ωB97X-D3(BJ) run on gas-phase TS for protolytic formation of BBrF₂ from BBr₂F and HF with release of HBr, singlet path finished: absolute frequency of the imaginary mode = 914 cm^-1, total Hirshfeld charge of the reactant 1 fragment = -0.10 e
ωB97X-D3(BJ) run on gas-phase TS for protolytic formation of BBr₂OCH(CH₃)₂ from BBr₃ and CH₃CH(CH₃)OH with release of HBr, singlet path finished: absolute frequency of the imaginary mode = 949 cm^-1, total Hirshfeld charge of the reactant 1 fragment = -0.24 e
ωB97X-V run on transition state of the gas-phase addition MoO2(acac)2 + SiH4 → Mo(SiH3O)(acac)2(OH), singlet path; acac: acetylacetonate finished: absolute frequency of the imaginary mode = 1350 cm^-1, molybdenum–silicon interatomic distance for the additional bond joining the reactants = 3.34 angstrom, Mayer bond index of the additional Mo–Si bond joining the two reactants = 0.25, molybdenum–hydrogen interatomic distance for the additional bond joining the reactants = 2.41 angstrom, Mayer bond index of the additional Mo–H bond joining the two reactants = 0.13, total Hirshfeld charge of the reactant 1 fragment = 0.07 e
ωB97X-D3(BJ) run on gas-phase TS for protolytic formation of SiH₂IOOH from SiH₂I₂ and H₂O₂ with release of HI, singlet path finished: absolute frequency of the imaginary mode = 177 cm^-1, total Hirshfeld charge of the reactant 1 fragment = -0.16 e
ωB97X-D3(BJ) run on gas-phase TS for protolytic formation of HfCl₄ from HfCl₃F and HCl with release of HF, singlet path finished: absolute frequency of the imaginary mode = 474 cm^-1, total Hirshfeld charge of the reactant 1 fragment = -0.04 e
ωB97X-V run on gas-phase TS for protolytic formation of RuHCl(PF₃)₄ from RuH₂(PF₃)₄ and HCl with release of H₂, singlet path finished: absolute frequency of the imaginary mode = 177 cm^-1, total Hirshfeld charge of the reactant 1 fragment = -0.11 e
ωB97X-D3(BJ) run on transition state of the gas-phase protolysis NbH3Cp2 + CH3OH → NbH2(CH3O)Cp2 + H2, singlet path finished: absolute frequency of the imaginary mode = 721 cm^-1, niobium–hydrogen interatomic distance for the additional bond joining the reactants = 2.14 angstrom, Mayer bond index of the additional Nb–H bond joining the two reactants = 0.17, total Hirshfeld charge of the reactant 1 fragment = 0.26 e
ωB97X-D3(BJ) run on proton-transfer transition state of the gas-phase ligand exchange NbBr₅ + (CH₃)₂NNH₂ → Nb(CH₃N(CH₃)NH)Br₄ + HBr, singlet path finished: absolute frequency of the imaginary mode = 856 cm^-1, total Hirshfeld charge of the reactant 1 fragment = -0.25 e
ωB97X-D3(BJ) run on transition state of the gas-phase protolysis NbH3Cp2 + N2H4 → NbH3(NH2NH)Cp + CpH, singlet path finished: absolute frequency of the imaginary mode = 1123 cm^-1, total Hirshfeld charge of the reactant 1 fragment = -0.15 e
ωB97X-D3(BJ) run on transition state for gas-phase oxidative addition of HI to RuCl₂(CO)₂ to give RuHCl₂I(CO)₂, singlet path, step 1 of 2 finished: absolute frequency of the imaginary mode = 738 cm^-1, total Hirshfeld charge of the reactant 1 fragment = -0.17 e
ωB97X-D3(BJ) run on transition state of the gas-phase ligand exchange NbBr5 + Al(N(CH3)2)3 → Nb(N(CH3)2)Br4 + Al(N(CH3)2)2Br, singlet path, step 2 of 2 finished: absolute frequency of the imaginary mode = 27 cm^-1, total Hirshfeld charge of the reactant 1 fragment = 0.01 e
ωB97X-D3(BJ) run on gas-phase ligand-exchange TS for WH₃Cl₂ + AlH₃ → WH₄Cl + AlH₂Cl, doublet path, step 1 of 2 finished: absolute frequency of the imaginary mode = 66 cm^-1, tungsten–aluminum interatomic distance for the additional bond joining the reactants = 2.62 angstrom, Mayer bond index of the additional W–Al bond joining the two reactants = 0.52, tungsten–hydrogen interatomic distance for the additional bond joining the reactants = 1.89 angstrom, Mayer bond index of the additional W–H bond joining the two reactants = 0.41, total Hirshfeld charge of the reactant 1 fragment = -0.16 e
ωB97X-V run on gas-phase ligand-exchange TS for WHCl₄ + SiH₄ → WH₂Cl₃ + SiH₃Cl, doublet path finished: absolute frequency of the imaginary mode = 205 cm^-1, tungsten–silicon interatomic distance for the additional bond joining the reactants = 3.07 angstrom, Mayer bond index of the additional W–Si bond joining the two reactants = 0.23, chlorine–silicon interatomic distance for the additional bond joining the reactants = 2.99 angstrom, Mayer bond index of the additional Cl–Si bond joining the two reactants = 0.12, total Hirshfeld charge of the reactant 1 fragment = -0.05 e
ωB97X-D3(BJ) run on gas-phase ligand-exchange TS for Ga(CH₃)₃ + SiCl(CH₃)₃ → Ga(CH₃)₂Cl + Si(CH₃)₄, singlet path finished: absolute frequency of the imaginary mode = 238 cm^-1, gallium–silicon interatomic distance for the additional bond joining the reactants = 2.89 angstrom, Mayer bond index of the additional Ga–Si bond joining the two reactants = 0.13, total Hirshfeld charge of the reactant 1 fragment = -0.03 e
ωB97X-D3(BJ) run on the transition state of the gas-phase ligand exchange Hf(N(CH3)2)4 + SiCl4 → Hf(N(CH3)2)3Cl + SiCl3N(CH3)2, singlet path finished: absolute frequency of the imaginary mode = 44 cm^-1, hafnium–chlorine interatomic distance for the additional bond joining the reactants = 2.95 angstrom, Mayer bond index of the additional Hf–Cl bond joining the two reactants = 0.26, total Hirshfeld charge of the reactant 1 fragment = 0.06 e
ωB97X-D3(BJ) run on transition state for gas-phase oxidative addition of GeH₄ to Pt(CH₃)₂(CO)₂ to give PtH(GeH₃)(CH₃)₂(CO)₂, singlet path finished: absolute frequency of the imaginary mode = 226 cm^-1, total Hirshfeld charge of the reactant 1 fragment = 0.04 e
ωB97X-D3(BJ) run on gas-phase ligand-exchange TS for WH₂Cl₃ + SiH₄ → WH₃Cl₂ + SiH₃Cl, doublet path finished: absolute frequency of the imaginary mode = 240 cm^-1, tungsten–silicon interatomic distance for the additional bond joining the reactants = 3.07 angstrom, Mayer bond index of the additional W–Si bond joining the two reactants = 0.24, total Hirshfeld charge of the reactant 1 fragment = -0.03 e, net unpaired spin population on the atoms from the first reactant = 1.01
ωB97X-D3(BJ) run on gas-phase TS for protolytic formation of PH₂SiH₂I from SiH₂I₂ and PH₃ with release of HI, singlet path finished: absolute frequency of the imaginary mode = 857 cm^-1, iodine–phosphorus interatomic distance for the additional bond joining the reactants = 3.22 angstrom, Mayer bond index of the additional I–P bond joining the two reactants = 0.22, total Hirshfeld charge of the reactant 1 fragment = -0.27 e
ωB97X-D3(BJ) run on transition state of the gas-phase reaction Hf(CH3)2Cp2 + SiH3OSiOSiH3 → Hf(Si(CH3)(OSiH3)2)(CH3)Cp2, singlet path; second reactant: a molecular model of a twofold Si, which is a silylene; surface modeled: silica finished: absolute frequency of the imaginary mode = 31 cm^-1, total Hirshfeld charge of the reactant 1 fragment = 0.07 e
ωB97X-D3(BJ) run on transition state of the gas-phase oxygen transfer TaHCp2 + N2O → TaH(O)Cp2 + N2, triplet path finished: absolute frequency of the imaginary mode = 350 cm^-1, tantalum–nitrogen interatomic distance for the additional bond joining the reactants = 2.58 angstrom, Mayer bond index of the additional Ta–N bond joining the two reactants = 0.34, total Hirshfeld charge of the reactant 1 fragment = 0.40 e, net unpaired spin population on the atoms from the first reactant = 1.05
ωB97X-D3(BJ) run on the transition state of the gas-phase abstraction Rh(EtCp)(cod) + CH3 → Rh(cyclo[C(CH2CH2)CHCHCHCH])(cod) + CH4, doublet path; cod: 1,5-cyclooctadiene finished: absolute frequency of the imaginary mode = 1845 cm^-1, total Hirshfeld charge of the reactant 1 fragment = 0.03 e, net unpaired spin population on the atoms from the first reactant = 0.51
ωB97X-D3(BJ) run on the transition state of the gas-phase protolysis Nb(CH3)3Cl2 + HCOOH → Nb(HCOO)(CH3)3Cl + HCl, singlet path finished: absolute frequency of the imaginary mode = 231 cm^-1, total Hirshfeld charge of the reactant 1 fragment = 0.05 e
ωB97X-D3(BJ) run on transition state for the abstraction channel leading to Ti(CH₂)Cl₃ + H₂O in the gas-phase reaction of Ti(CH₃)Cl₃ with OH, doublet path finished: absolute frequency of the imaginary mode = 1046 cm^-1, total Hirshfeld charge of the reactant 1 fragment = 0.05 e, net unpaired spin population on the atoms from the first reactant = 0.36